DFT results

NiCu, slab model of the (001) surface, t_film ≈ 8 Å, surface ∥ parent {10-11}_hex, Co replacing the outermost Cu by PBEsol => D(E) averaged from about 0.2 eV below to about 0.2 eV above EF 1.462 states/eV per atom, spin polarization near EF -76.90 %, largest atomic spin magnetic moment 1.834 μ_B
In2Ga5P7 [Cm], indium-site tin (Sn_In) (site 2 of 2), substitution level 1/4 by LDA (remark: doubtful: it includes the strain energy of another functional's geometry) => ΔE_sub 1.22 eV
ordered Ba0.5Ca0.5RhGe [P4mm], germanium-site silicon (Si_Ge) (site 2 of 2), substitution level 1/8 by AM05 (remark: doubtful: it includes the strain energy of another functional's geometry) => ΔE_sub -0.29 eV
MoNi3 [P63/mmc], neutral missing molybdenum atom (v_Mo), simulation box of 24 atoms by HSE06 => D(E) averaged from about 0.4 eV below to about 0.4 eV above EF 0.441 states/eV per atom
nickel selenite (100) [Pnma], 11.7 Å thick layer by r2SCAN (remark: not the ground state) => valence band maximum below the vacuum level 7.05 eV
Ba5Ag [P4/mmm] by MACE-MPA-0 (machine-learned potential) => Voigt–Reuss–Hill shear modulus 6.84 GPa, Young's modulus E in the Hill approximation 17.32 GPa, C11 28.43 GPa, C12 4.26 GPa, C13 7.46 GPa, C33 17.33 GPa
Sc2Cu2Sn [Cmmm], (110) surface, 15.8 Å film by HISS (remark: doubtful: it includes the strain energy of another functional's geometry) => surface energy 1.52 J/m²
CaZrIr2 (110) [P4/mmm], 11.4 Å thick layer by HSE06 (remark: doubtful: it includes the strain energy of another functional's geometry) => surface energy 1.77 J/m²